First-principles data

Q: What does rVV10 give for C2H6Hg (space group P21/c, monoclinic)?
A: The atomic volume is 11 A^3/atom.

Q: What does DFT-HSE06 give for Mn2Ni4PtPd (space group Pmmm) (+1.5% biaxial strain in the (001) plane)?
A: The atomic volume is 13 A^3/atom.

Q: What does PET-MAD-S 1.6 (machine-learned potential) give for HgCu2GeTe4 (space group Ama2, orthorhombic)?
A: The atomic volume is 29 A^3/atom.

Q: What does PET-OMat-S (machine-learned potential) give for Ba2TlP2 (space group Cmc21)?
A: The atomic volume is 34 A^3/atom.